Formula & System & Method & d_As-N (central atom-ligand bond) [angstrom] & Intrinsic atomic orbital partial charge on the central arsenic [e] & Bader charge of the central As atom [e] \\
\hline
gaseous As(hmds)3 & hmds: bis(trimethylsilyl)amido & PBE0-D3(BJ) & 1.885 & 0.96 & 1.52 \\